First-principles data

At the HSE06 on r²SCAN+rVV10 geometries level, a vacuum-separated Hf0.5Zr0.5O2 (110) slab containing 6 cation planes and constructed from the tetragonal structure (space group P42/nmc) (indices based on a 3.6 × 3.6 × 5.2 Å unit cell, layered Hf/Zr ordering, 3 adsorbed H2O per face, 26 Å² surface cell) (remark: not checked against measurements; some molecules are loosely bound and turn easily; sensitive to the arrangement of H; the k-mesh can miss a band edge) shows an electron affinity (from the bulk band edge, face with the higher vacuum level) of 1.15 eV and an electron affinity (from the bulk band edge, face with the lower vacuum level) of 0.83 eV.
According to r²SCAN+rVV10, a Pca2_1 ZrO2 (010) slab in vacuum (6 cation layers) (polar axis along c, in-plane lattice parameters relaxed, areas refer to the as-cut cell, clean surfaces) (remark: not checked against measurements; the k-mesh can miss a band edge) has an electron affinity (from the bulk band edge, mean of both faces) of 3.38 eV.